Computed values

## intermetallic CuAl (C2/m, no. 12), nitrogen interstitial defect, cell with β = 125°
DFT-r2SCAN results
remark: not checked against measurements; a lower pair with a displaced host atom isn't counted
formation energy relative to the most stable N site in the extreme Cu-rich limit, where a native defect has zero formation energy: 0.05 eV
E_f − E_f,min for N sites at mid-range chemical potentials: 0.27 eV

## ScF3(100) at its sixfold site, reaction Sc* + pyridine(g) → Sc(py)* (py = pyridine) at a top Sc atom (originally bonded to 6 F), 1.62 nm² cell
RPBE//r2SCAN+rVV10 results
remark: not checked against measurements; a state may be metastable
ΔE_rxn for the ligand-uptake step: -0.18 eV